First-principles data

Q: What does PBEsol give for Na$_4$ZrSnSe$_6$ (P1, #1) (remark: doubtful: the cell and its end members may not have kept one structure)?
A: The energy of mixing from Na2SnSe3 and Na2ZrSe3 in the P-1 structure is 4.689 meV/atom.